N on Si's site near the interface of pseudomorphic Si0.75Ge0.25 on Si(001), 7.9 Å into the Si0.75Ge0.25 from interface 1 by r2SCAN meta-GGA (remark: one site in one model; one charge is only metastable; the same calculation in HSE06 missed its lab check) -> transition level above valence band of Si0.75Ge0.25 (+1/0) -0.11 eV